Calculated properties

Hf₂PdCu₃ in P4mm by r2SCAN -> magnetic moment 0.0 μB per atom
CeCo₄B in P6/mmm by r2SCAN -> magnetic moment 0.5 μB per atom; vs observed: saturation moment per atom 0.183 μB (CeCo4B type)
C40H24CuN6O6 in P-1 by r²SCAN+rVV10 -> magnetic moment 0.0 μB per atom
Mn₃OF₅ in C2/m by r²SCAN+U -> magnetic moment 0.0 μB per atom
CaMn3O6 in P21/c by r²SCAN+U -> magnetic moment 0.0 μB per atom
AgCoTeO₆ in Cc by r²SCAN+U -> magnetic moment 0.0 μB per atom
Ca₂CuRuO₆ in C2 by r2SCAN -> magnetic moment 0.1 μB per atom
AgCuCl₄ in C2/c by r²SCAN+U+rVV10 -> magnetic moment 0.0 μB per atom
La5Al9 in R-3m by r2SCAN -> magnetic moment 0.0 μB per atom
AgNpO₂(SeO₃) in P2₁/c by r²SCAN+U -> magnetic moment 0.0 μB per atom
Sc3CoAg2 in Cmmm by r2SCAN -> magnetic moment 0.0 μB per atom
CuInVO₅ in P2₁/c by r²SCAN+U -> magnetic moment 0.0 μB per atom
Ni₈Ga₂Al in Immm by r2SCAN -> magnetic moment 0.2 μB per atom
CsAg5Cl8 in P-1 by r²SCAN+rVV10 -> magnetic moment 0.0 μB per atom
V7Ni in I4/mmm by r2SCAN -> magnetic moment 0.0 μB per atom
Zr₂Co₂Ir in Immm by r2SCAN -> magnetic moment 0.0 μB per atom
Cs₅U₂S₄ICl₈ in Immm by r²SCAN+rVV10 -> magnetic moment 0.0 μB per atom
Y₇Te₂ in Pnma by r²SCAN+rVV10 -> magnetic moment 0.0 μB per atom
KMoF₄ in P-1 by r²SCAN+U -> magnetic moment 0.0 μB per atom
Tl₂CuNiCl₆ in I4/mmm by r²SCAN+U -> magnetic moment 0.1 μB per atom
NiP2TeO8 in P21/m by r²SCAN+U -> magnetic moment 0.0 μB per atom
Li₇NpS₆ in R3 by r2SCAN -> magnetic moment 0.1 μB per atom
Ba4NbAs4 in P42/nmc by r²SCAN+rVV10 -> magnetic moment 0.1 μB per atom
VRu₂Pt in P4/mmm by r2SCAN -> magnetic moment 0.0 μB per atom